Q: What does RPBE//rev-vdW-DF2 give for AlBr2* → AlBr* + Br* on Mo(110) (remark: no saddle, as the path falls straight to the products; the top lies below the separated reactants or products)?
A: The activation energy along the proposed path, from the adsorbed reactant is -0.08 eV.

Task: estimate the rev-vdW-DF2 result for H abstraction from adsorbed SiH2OC(CF3)(CHC(CF3)(O)), giving SiHOC(CF3)(CHC(CF3)(O))* + H*, on Ir(100) (remark: this method missed its lab check; no saddle was found on the path).
Answer: activation energy along the proposed path, from the adsorbed reactant 0.12 eV